PBEsol on r2SCAN+rVV10 geometries gives a free-standing (010) film of 6 cation layers cut from monoclinic (P21/c) HfO2 (with 1 HF taken up on each face per 26 Å² cell) (remark: not checked against measurements) a surface energy (mean of both faces, relative to the crystal and free HF at 0 K) of 0.34 J/m², an energy relative to the bulk monoclinic (P21/c) phase and free HF at 0 K of 94.6 meV per cation and an energy change from the bare film (per HF taken up, negative if favorable) of -1.863 eV.
detailed balance with unit sticking on optB88-vdW//rev-vdW-DF2 predicts that CH3NNH adsorbed on the Pt (111) facet (remark: the same calculation in rev-vdW-DF2 missed its lab check on binding energies) has a log10 of the desorption rate constant in s⁻¹ (200 °C) of 1.1, a log10 of the desorption rate constant in s⁻¹ (300 °C) of 3.9 and a log10 of the desorption rate constant in s⁻¹ (400 °C) of 5.8.
transition-state theory with Eckart tunneling on ωB97M-V//ωB97X-D3(BJ) gives the homogeneous gas-phase reaction of the Ta(N(CH3)2)5 precursor with SiH4 (silylated product Ta(N(CH3)2)4(SiH3), byproduct HN(CH3)2) (remark: not checked against measurements) a log10 of the rate constant in cm³ molecule⁻¹ s⁻¹ (100 °C, high-pressure limit) of -31.4, a log10 of the rate constant in cm³ molecule⁻¹ s⁻¹ (200 °C, high-pressure limit) of -27.7, a log10 of the rate constant in cm³ molecule⁻¹ s⁻¹ (300 °C, high-pressure limit) of -25.2 and a log10 of the rate constant in cm³ molecule⁻¹ s⁻¹ (400 °C, high-pressure limit) of -23.5.
rev-vdW-DF2//r2SCAN+rVV10 gives the reaction O-H* + MoCl5 → O-MoCl4* + HCl at a full inhibitor layer of butanethiol (bound by BuSH + OH* → C4H9S* + H2O; 2.7 per nm²) on OH-terminated amorphous TiO2 (4.1 OH nm⁻²) (A = 1.46 nm² per cell) (remark: not checked against measurements; one patch of a glass that a learned potential made; other bonds change too) a reaction energy (from the separated reactants to the separated products) of 0.02 eV.